First-principles data

1. N_O point defect close to the interface of amorphous SiO₂ on amorphous InGaZnO₄, a-InGaZnO₄ side of interface 1, d = 3.0 Å: DFT-HSE06 (remark: one site in one model; the glass itself may hold the carrier; includes a wider rearrangement of the stack; an unsure charge correction; this method missed its lab check) ε(+5/-1) − E_VBM, a-InGaZnO₄ 2.33 eV